Calculated properties

Within HSE06 on r2SCAN geometries, Sb on Si's site at the Frank partial of vacancy type in Si (Fd-3m) (Burgers vector 1/3⟨111⟩, line along ⟨110⟩, fault plane (111), core structure: 5/7 ring, with every atom fourfold, one defect per 15.4 Å of line) (remark: the same calculation in r2SCAN missed its lab check) is found to have a binding energy to the dislocation (positive if they attract, charge +1) of 0.46 eV.